Formula	Symmetry	Functional	Result
BaAgAuSn$_{2}$	I$\bar{4}$m2	r²SCAN	interband imaginary permittivity ε″ at 0.5 eV 28; interband imaginary permittivity ε″ at 0.75 eV 16; interband imaginary permittivity ε″ at 1 eV 12; interband imaginary permittivity ε″ at 1.25 eV 9.3; interband imaginary permittivity ε″ at 1.5 eV 10; interband imaginary permittivity ε″ at 2 eV 14
ZrTi$_{2}$CuN	P4/mmm	r²SCAN	interband imaginary permittivity ε″ at 0.5 eV 27; interband imaginary permittivity ε″ at 0.75 eV 28; interband imaginary permittivity ε″ at 1 eV 28; interband imaginary permittivity ε″ at 1.25 eV 29; interband imaginary permittivity ε″ at 1.5 eV 25; interband imaginary permittivity ε″ at 2 eV 20
La$_{4}$PtAsS$_{2}$	P2/m	r²SCAN+rVV10	interband imaginary permittivity ε″ at 0.5 eV 36; interband imaginary permittivity ε″ at 0.75 eV 23; interband imaginary permittivity ε″ at 1 eV 13; interband imaginary permittivity ε″ at 1.25 eV 8.9; interband imaginary permittivity ε″ at 1.5 eV 7.9; interband imaginary permittivity ε″ at 2 eV 3.5
ScCuAl$_{4}$	Cmcm	r²SCAN	interband imaginary permittivity ε″ at 3 eV 20; interband imaginary permittivity ε″ at 5 eV 7.3
LaMgIn$_{2}$Al	I$\bar{4}$m2	r²SCAN	interband imaginary permittivity ε″ at 3 eV 17; interband imaginary permittivity ε″ at 5 eV 5.4
Ca$_{2}$Zn$_{2}$In	C2/m	r²SCAN	interband imaginary permittivity ε″ at 3 eV 7.9; interband imaginary permittivity ε″ at 5 eV 4.6
SrPtGa	P6$_{3}$/mmc	r²SCAN	interband imaginary permittivity ε″ at 0.5 eV 58; interband imaginary permittivity ε″ at 0.75 eV 17; interband imaginary permittivity ε″ at 1 eV 7.2; interband imaginary permittivity ε″ at 1.25 eV 4.6; interband imaginary permittivity ε″ at 1.5 eV 8.4; interband imaginary permittivity ε″ at 2 eV 11
Sc$_{4}$Pd$_{3}$Ag	P4/mmm	r²SCAN	interband imaginary permittivity ε″ at 3 eV 6.0; interband imaginary permittivity ε″ at 5 eV 13
Nb14RuPd	Cmmm	r²SCAN	interband imaginary permittivity ε″ at 0.5 eV 146; interband imaginary permittivity ε″ at 0.75 eV 81; interband imaginary permittivity ε″ at 1 eV 52; interband imaginary permittivity ε″ at 1.25 eV 41; interband imaginary permittivity ε″ at 1.5 eV 35; interband imaginary permittivity ε″ at 2 eV 27
Sn$_{3}$Se$_{2}$S	P$\bar{3}$m1	r²SCAN+rVV10	interband imaginary permittivity ε″ at 3 eV 19; interband imaginary permittivity ε″ at 5 eV 4.8
ZrPtZnIn	F$\bar{4}$3m	r²SCAN	interband imaginary permittivity ε″ at 3 eV 17; interband imaginary permittivity ε″ at 5 eV 16
Co$_{2}$BeGe	Fm$\bar{3}$m	r²SCAN	interband imaginary permittivity ε″ at 0.5 eV 20; interband imaginary permittivity ε″ at 0.75 eV 23; interband imaginary permittivity ε″ at 1 eV 24; interband imaginary permittivity ε″ at 1.25 eV 22; interband imaginary permittivity ε″ at 1.5 eV 22; interband imaginary permittivity ε″ at 2 eV 17
Sr$_{3}$Au$_{2}$Al$_{4}$	C2/m	r²SCAN	interband imaginary permittivity ε″ at 3 eV 5.6; interband imaginary permittivity ε″ at 5 eV 4.6
Hf$_{2}$PdH$_{2}$	I4/mmm	r²SCAN	interband imaginary permittivity ε″ at 3 eV 7.9; interband imaginary permittivity ε″ at 5 eV 9.4
TbNiSn	Pnma	r²SCAN	interband imaginary permittivity ε″ at 0.5 eV 34; interband imaginary permittivity ε″ at 0.75 eV 19; interband imaginary permittivity ε″ at 1 eV 20; interband imaginary permittivity ε″ at 1.25 eV 20; interband imaginary permittivity ε″ at 1.5 eV 18; interband imaginary permittivity ε″ at 2 eV 14
Hf2Zn3	Cmcm	r²SCAN	interband imaginary permittivity ε″ at 0.5 eV 61; interband imaginary permittivity ε″ at 0.75 eV 40; interband imaginary permittivity ε″ at 1 eV 25; interband imaginary permittivity ε″ at 1.25 eV 17; interband imaginary permittivity ε″ at 1.5 eV 17; interband imaginary permittivity ε″ at 2 eV 12